Simulation summary

GeBi2SeTe3, two-dimensional (2D) nanosheet, two layers, turned 180°, Se over Bi | r2SCAN+rVV10 (remark: doubtful) | EA: 4.1 eV
MoS2, two-dimensional (2D) nanosheet, two layers, turned 180°, S over S | r²SCAN | EA: 4.2 eV